Computed values

DFT-r2SCAN run on Al₂As₂BP [P3m1, #156], at 9 GPa finished: relative volume variation = -8.316 %
PET-OMat-S (machine-learned potential) run on half-Heusler FeSbTa [F-43m, #216] finished: VRH shear modulus G = 78.66 GPa, E_Hill = 204.6 GPa, elastic constant C11 = 317.1 GPa, elastic constant C12 = 97.56 GPa, elastic constant C44 = 62.78 GPa, Hill-averaged Poisson ratio = 0.300
DFT-PBEsol run on VMn2 [C2/m] (remark: without LO-TO splitting) finished: highest Γ-point phonon frequency = 351 1/cm
DFT (LDA) run on Mo-Rh-Ni compound MoRhNi [P6₃/mmc, #194] (remark: doubtful) finished: V/N = 13 A^3/atom